DFT results

rock salt yttrium bismuthide (space group Fm-3m) by r²SCAN+rVV10 => enthalpy of formation -1.14 eV/atom; vs expt.: formation enthalpy = -44 kcal/mol (NaCl type)
Bi impurity in Ag at 480 °C and +1.5 GPa by our DFT code (LDA) (remark: positive pressure is hydrostatic tension) => solute–vacancy exchange migration energy E<sub>m</sub> 0.399 eV, solute relaxation volume 12.0 Å3, attempt frequency (ν*) 2.00 THz, log₁₀ solute diffusivity (cm²/s) -11.41
Na<sub>2</sub>EuYb<sub>2</sub> (space group P-3m1) by r²SCAN+rVV10 => enthalpy of formation 0.07 eV/atom
Sb impurity in Cu at 250 °C and −0.5 GPa by DFT (PBEsol) (remark: positive pressure is hydrostatic tension) => E<sub>b</sub>(solute–vacancy) 0.475 eV, solute relaxation volume 10.9 Å3
PtGe2 (space group Pnnm), (010) surface by r²SCAN+rVV10 => work function Φ 4.71 eV
4H-SiC sample with 10^16 aluminum impurity atoms per cubic centimeter, grown at an anion share of 1 and a temperature of 1500 °C by our DFT code (r²SCAN) => common logarithm of the number of holes per cubic centimeter 15.93, thermodynamic supersaturation -2.03 eV
pyroxene CaZnGe<sub>2</sub>O<sub>6</sub> by r2SCAN meta-GGA => r2SCAN electronic dielectric constant 3.48
ZrNF (zirconium nitride fluoride) (space group R-3m) by r²SCAN+rVV10 => V/N 13.0 Å3/atom
monazite-type lanthanum arsenate by r²SCAN+rVV10 => V/N 13.7 Å3/atom
Ce:{Ca<sub>8</sub>Lu<sub>4</sub>}[Mg<sub>4</sub>Sc<sub>3</sub>Al<sub>1</sub>](Si<sub>12</sub>)O<sub>48</sub> by VASP (PBE) => host lattice parameter 12.160 angstrom, emission energy 2.355 eV, phonon-induced line width at 300 K 218 meV
Ac2TeS2 (space group P-3m1) by r²SCAN+rVV10 => calculated density 6.47 g/cm³, signed distance to the hull of all other phases (positive above) -36 meV/atom, atomisation energy per atom 5.63 eV/atom
Hg<sub>7</sub>In<sub>2</sub>Te<sub>10</sub> (space group P-4m2) by DFT (PBE) => net spin moment 0.00 μB per atom
CsCl-type YAu, (2 1 1) surface by DFT (PBE) => surface energy 1.01 J m⁻²
SmSI-type hafnium nitride chloride by r²SCAN+rVV10 => V/N 16.9 Å3/atom
PrCoSi (space group P4/nmm) by a learned potential, on slabs that it relaxed and DFT didn't => ⟨γ⟩_Wulff (MLIP-relaxed slabs, not DFT-relaxed) 1.24 J m⁻², fractional contribution of the dominant facet family to the Wulff surface area, using MLFF-relaxed rather than DFT-relaxed slabs 42 %, flatness of the Wulff construction from slabs optimized with a machine-learned interatomic potential and not with DFT 1.99, elongation of the Wulff construction from slabs optimized with a machine learning interatomic potential but not with DFT 1, sphericity Ψ of the Wulff construction from slabs optimized with a machine-learned interatomic potential and not with DFT 0.86
10^19.92 cm⁻³ Ga-doped germanium grown at a temperature of 700 °C by VASP (PBEsol with hybrid band edges) => common logarithm of the number of holes per cubic centimeter 19.92, common logarithm of the compensating charge per cubic centimetre 12.08, solid solubility as log10(atoms/cm³) 20.49, thermodynamic supersaturation -0.336 eV